Task: estimate the r2SCAN meta-GGA result for orthorhombic RhTa [Pmma, no. 51].
Answer: transport spin polarisation Pt (negative for minority spin) 0.00 %, smallest unscreened plasma frequency for any polarisation direction 5.01 eV, largest plasma energy ħω_p along any direction 6.71 eV, ρλ 8.0 10⁻¹⁶ Ω m², minimum ρλ over the transport axes 6.5 10⁻¹⁶ Ω m² and highest ρλ among the transport axes 10.7 10⁻¹⁶ Ω m²

Task: estimate the r2SCAN meta-GGA result for C14 MoBe2 [P63/mmc].
Answer: transport spin polarisation Pt (negative for minority spin) 0.00 %, smallest unscreened plasma frequency for any polarisation direction 3.37 eV, largest plasma energy ħω_p along any direction 4.51 eV, ρλ 15.5 10⁻¹⁶ Ω m², minimum ρλ over the transport axes 11.4 10⁻¹⁶ Ω m² and highest ρλ among the transport axes 18.8 10⁻¹⁶ Ω m²

Task: estimate the r2SCAN meta-GGA result for rhombohedral Co4CrFe3 [R-3m, no. 166].
Answer: transport spin polarisation Pt (negative for minority spin) 24 %, smallest unscreened plasma frequency for any polarisation direction 1.67 eV, largest plasma energy ħω_p along any direction 1.75 eV, ρλ 47.9 10⁻¹⁶ Ω m², minimum ρλ over the transport axes 43.4 10⁻¹⁶ Ω m² and highest ρλ among the transport axes 50.5 10⁻¹⁶ Ω m²

Task: estimate the r2SCAN meta-GGA result for cubic Hf3Ni12Sc [Im-3m, no. 229].
Answer: transport spin polarisation Pt (negative for minority spin) 0.00 %, smallest unscreened plasma frequency for any polarisation direction 3.15 eV, largest plasma energy ħω_p along any direction 3.15 eV, ρλ 32.2 10⁻¹⁶ Ω m², minimum ρλ over the transport axes 32.2 10⁻¹⁶ Ω m² and highest ρλ among the transport axes 32.2 10⁻¹⁶ Ω m²

Q: What does r2SCAN meta-GGA give for orthorhombic Cu2HfNi [Pmmn, no. 59]?
A: The transport spin polarisation Pt (negative for minority spin) is 0.00 %, the smallest unscreened plasma frequency for any polarisation direction is 3.43 eV, the largest plasma energy ħω_p along any direction is 5.05 eV, the ρλ is 14.3 10⁻¹⁶ Ω m², the minimum ρλ over the transport axes is 9.6 10⁻¹⁶ Ω m² and the highest ρλ among the transport axes is 19.8 10⁻¹⁶ Ω m².

Q: What does r2SCAN meta-GGA give for cubic Co8Ga3SiTa3Ti [Pm-3m, no. 221]?
A: The transport spin polarisation Pt (negative for minority spin) is 100 %, the smallest unscreened plasma frequency for any polarisation direction is 2.90 eV, the largest plasma energy ħω_p along any direction is 2.90 eV, the ρλ is 28.0 10⁻¹⁶ Ω m², the minimum ρλ over the transport axes is 28.0 10⁻¹⁶ Ω m² and the highest ρλ among the transport axes is 28.0 10⁻¹⁶ Ω m².

Q: What does r2SCAN meta-GGA give for orthorhombic Al9Ir3Y2 [Cmcm, no. 63]?
A: The transport spin polarisation Pt (negative for minority spin) is 0.00 %, the smallest unscreened plasma frequency for any polarisation direction is 2.18 eV, the largest plasma energy ħω_p along any direction is 3.86 eV, the ρλ is 22.5 10⁻¹⁶ Ω m², the minimum ρλ over the transport axes is 16.9 10⁻¹⁶ Ω m² and the highest ρλ among the transport axes is 48.4 10⁻¹⁶ Ω m².

Task: estimate the r2SCAN meta-GGA result for hexagonal Al3Nb2Os [P63/mmc, no. 194].
Answer: transport spin polarisation Pt (negative for minority spin) 0.00 %, smallest unscreened plasma frequency for any polarisation direction 3.38 eV, largest plasma energy ħω_p along any direction 3.54 eV, ρλ 15.5 10⁻¹⁶ Ω m², minimum ρλ over the transport axes 15.5 10⁻¹⁶ Ω m² and highest ρλ among the transport axes 15.5 10⁻¹⁶ Ω m²

Task: estimate the r2SCAN meta-GGA result for orthorhombic CoPaSi [Pnma, no. 62].
Answer: transport spin polarisation Pt (negative for minority spin) 0.00 %, smallest unscreened plasma frequency for any polarisation direction 0.50 eV, largest plasma energy ħω_p along any direction 0.73 eV, ρλ 231.6 10⁻¹⁶ Ω m², minimum ρλ over the transport axes 175.5 10⁻¹⁶ Ω m² and highest ρλ among the transport axes 311.0 10⁻¹⁶ Ω m²

Task: estimate the r2SCAN meta-GGA result for orthorhombic HfNi [Pnma, no. 62].
Answer: transport spin polarisation Pt (negative for minority spin) 0.00 %, smallest unscreened plasma frequency for any polarisation direction 2.53 eV, largest plasma energy ħω_p along any direction 3.12 eV, ρλ 16.7 10⁻¹⁶ Ω m², minimum ρλ over the transport axes 13.8 10⁻¹⁶ Ω m² and highest ρλ among the transport axes 21.5 10⁻¹⁶ Ω m²

Task: estimate the r2SCAN meta-GGA result for MnAl2 [C2/c].
Answer: transport spin polarisation Pt (negative for minority spin) 0.00 %, smallest unscreened plasma frequency for any polarisation direction 2.28 eV, largest plasma energy ħω_p along any direction 3.62 eV, ρλ 23.0 10⁻¹⁶ Ω m², minimum ρλ over the transport axes 16.5 10⁻¹⁶ Ω m² and highest ρλ among the transport axes 34.0 10⁻¹⁶ Ω m²

Q: What does r2SCAN meta-GGA give for trigonal AlBe2Co3 [P-3m1, no. 164]?
A: The transport spin polarisation Pt (negative for minority spin) is 0.00 %, the smallest unscreened plasma frequency for any polarisation direction is 5.16 eV, the largest plasma energy ħω_p along any direction is 5.70 eV, the ρλ is 8.0 10⁻¹⁶ Ω m², the minimum ρλ over the transport axes is 7.5 10⁻¹⁶ Ω m² and the highest ρλ among the transport axes is 9.3 10⁻¹⁶ Ω m².

Q: What does r2SCAN meta-GGA give for tetragonal LaRu2Si2 [I4/mmm, no. 139]?
A: The transport spin polarisation Pt (negative for minority spin) is 0.00 %, the smallest unscreened plasma frequency for any polarisation direction is 3.37 eV, the largest plasma energy ħω_p along any direction is 5.49 eV, the ρλ is 16.8 10⁻¹⁶ Ω m², the minimum ρλ over the transport axes is 10.3 10⁻¹⁶ Ω m² and the highest ρλ among the transport axes is 24.7 10⁻¹⁶ Ω m².

Q: What does r2SCAN meta-GGA give for C14 Ru2Y?
A: The transport spin polarisation Pt (negative for minority spin) is 2 %, the smallest unscreened plasma frequency for any polarisation direction is 3.71 eV, the largest plasma energy ħω_p along any direction is 4.36 eV, the ρλ is 11.2 10⁻¹⁶ Ω m², the minimum ρλ over the transport axes is 8.1 10⁻¹⁶ Ω m² and the highest ρλ among the transport axes is 13.8 10⁻¹⁶ Ω m².

Task: estimate the r2SCAN meta-GGA result for CsCl-type AlCo.
Answer: transport spin polarisation Pt (negative for minority spin) 0.00 %, smallest unscreened plasma frequency for any polarisation direction 4.24 eV, largest plasma energy ħω_p along any direction 4.24 eV, ρλ 19.5 10⁻¹⁶ Ω m², minimum ρλ over the transport axes 19.5 10⁻¹⁶ Ω m² and highest ρλ among the transport axes 19.5 10⁻¹⁶ Ω m²

Task: estimate the r2SCAN meta-GGA result for Ni7Si [P4/mmm].
Answer: transport spin polarisation Pt (negative for minority spin) 36 %, smallest unscreened plasma frequency for any polarisation direction 2.64 eV, largest plasma energy ħω_p along any direction 3.77 eV, ρλ 12.9 10⁻¹⁶ Ω m², minimum ρλ over the transport axes 10.8 10⁻¹⁶ Ω m² and highest ρλ among the transport axes 21.4 10⁻¹⁶ Ω m²

Task: estimate the r2SCAN meta-GGA result for cubic Ni6Si2Zr3 [Im-3m, no. 229].
Answer: transport spin polarisation Pt (negative for minority spin) -9 %, smallest unscreened plasma frequency for any polarisation direction 2.28 eV, largest plasma energy ħω_p along any direction 2.28 eV, ρλ 19.6 10⁻¹⁶ Ω m², minimum ρλ over the transport axes 19.6 10⁻¹⁶ Ω m² and highest ρλ among the transport axes 19.6 10⁻¹⁶ Ω m²

Q: What does r2SCAN meta-GGA give for orthorhombic Ni4Si2Ta3 [Cmcm, no. 63]?
A: The transport spin polarisation Pt (negative for minority spin) is 55 %, the smallest unscreened plasma frequency for any polarisation direction is 1.47 eV, the largest plasma energy ħω_p along any direction is 2.29 eV, the ρλ is 28.3 10⁻¹⁶ Ω m², the minimum ρλ over the transport axes is 19.3 10⁻¹⁶ Ω m² and the highest ρλ among the transport axes is 38.3 10⁻¹⁶ Ω m².